First-principles data

compound; space group; method; theoretical band gap [eV]
Cu2GaBSeS3; Cc; HSE; 0.8